Calculated properties

| formula | space group | system | method | remark | change in average atomic volume [%] |
|---|---|---|---|---|---|
| SnSi5 | P3m1 | Ga substituting for Si (site 2 of 5), 20% Ga | r²SCAN | doubtful | 2.502 |
| KLiTa2O6 | R3 | Ba substituting for K (Ba_K), 1 out of 4 | GGA-PBEsol | doubtful | 2.485 |
| SrCu2O2 | I4_1/amd | N substituting for O (N_O), 12.5% N doping | GGA-PBE | doubtful | 0.942 |
| PbCaTi2O6 | Pmm2 | F substituting for O (F_O) (site 2 of 4), 16.7% F doping | GGA-PBEsol | doubtful | -2.983 |
| AgZn2 | P6_3/mmc | Ga substituting for Zn (Ga_Zn) (6-fold site), 12.5% Ga doping | r²SCAN | - | 1.645 |
| Ga4Se3S | P3m1 | Pb substituting for Ga (Pb_Ga) (site 3 of 4), 25% Pb doping | PBE+D3(BJ) | doubtful | 4.665 |
| Nb2CN | Pm | Ta substituting for Nb (Ta_Nb) (site 5 of 8), 1 out of 16 | r²SCAN | - | -0.164 |
| Hf2TiVO8 | Pm | In substituting for Hf (site 2 of 2), 1 in 4 | GGA-PBE | doubtful | -0.739 |